DFT results

MoOCl$_4$ on Ru(0001) with every fcc hollow filled by H, coverage 0.99 × 10¹⁴ cm⁻², molecular state
functional: rev-vdW-DF2
remark: not checked against measurements
adsorption energy (negative if bound): -0.79 eV

H$_2$O on a distorted clean cubic TaN(100) surface, coverage 0.65 × 10¹⁴ cm⁻², molecular state
functional: rev-vdW-DF2
remark: the same calculation in r2SCAN+rVV10 missed its lab check; the thin slab distorts; the surface is metastable, as it has a lower form; at best metastable, as a reacted form is lower in r2SCAN+rVV10
adsorption energy (negative if bound): -0.91 eV